Computed values

| compound | symmetry | system | functional | energy relative to the unstrained cell [meV/atom] | uniaxial stress, positive in tension [GPa] |
|---|---|---|---|---|---|
| CdGeI4 | Pm, No. 6 | uniaxial strain ε = -2.25% along [010] | PET-MAD-S 1.6+D3(BJ) (machine-learned potential) | 2.211 | -0.900 |
| Nb2CuCo | P4/mmm | -3% uniaxial strain along [110], other dimensions held | MACE-MPA-0 (machine-learned potential) | 8.619 | -6.443 |